First-principles data

DFT (PBEsol) gives monoclinic AlIn2P2As (Cm) a mean atomic volume of 24.4 Å³ per atom.
DFT (r2SCAN) gives hexagonal Ga3Nb4 (P6/mmm) (+0.5% uniaxial strain along [1-100]) a mean transverse strain ε_trans of -0.147 %.